First-principles data

formula & case & functional & remark & areal density of N(film)–Ti(electrode) contacts [per nm²] & shortest distance from a film nitrogen atom to an electrode titanium atom [Å] & avg. contact length, film N to electrode Ti [Å] & areal density of Al(film)–Ti(electrode) contacts [per nm²] & shortest distance from a film aluminum atom to an electrode titanium atom [Å] & avg. contact length, film Al to electrode Ti [Å] \\
\hline
a shorted capacitor of wurtzite Al0.67Sc0.33N (0001) between Ti-ended TiN(111) electrodes & 8 cation planes thick, ordered alloy with zigzag chains of the rarer cation, rock-salt TiN strained to fit the film, abrupt single-domain model, with Ru in place of the metal of the electrode's first plane at its top interface, polarized toward the top interface, at the interface that the polarization points away from & r2SCAN+rVV10 & not checked against measurements; the electrode is strained by up to 5.6% & 25.3 & 2.22 & 2.30 & 14.5 & 2.62 & 2.87 \\